With r²SCAN, we obtain for the (01-12) surface of Ta6Ni7 (R-3m) an E_surf of 2.9 J/m2.

With r2SCAN+rVV10, we obtain for intermetallic Ta5Mo(110) (P4/mmm, tetragonal) an E_surf of 2.9 J/m2.

With an optimally tuned hybrid (PBE-based), we obtain for KMgBO3 (P2_13, cubic) a calculated optimally tuned hybrid-functional separation between the lowest direct gap and the fundamental gap of 0.15 eV, an optimally tuned αSR of 37.6 % and a spread of the Wannier function used for tuning of 2.59 Å².

With r²SCAN, we obtain for TlAgZn2S4 (I-42m) a bulk modulus of 66 GPa.

With r2SCAN+D4, we obtain for BiGaSe3 (bismuth gallium selenide) (Ama2, orthorhombic) a density ρ of 5.87 g/cm3 and a ΔE vs. competing phases of 31 meV per atom.

Calculations on LiNdGeO4 (Pbcn, orthorhombic) with r²SCAN (remark: 4f moments left out) yield an effective volume of the most weakly bound Li atom of 1.3 Å³ and a net magnetic moment of the cell with one Li atom removed relative to the pristine cell of 0.99 Bohr magnetons.

Calculations on ZnGeAsP (I212121) with r²SCAN yield an atomic volume of 21 Å³/atom.

Calculations on the (010) surface of monoclinic As2Se3 (P21/c) with RPBE yield an energy of hydrogen adsorption with the revised Perdew–Burke–Ernzerhof (RPBE) functional of 0.95 eV.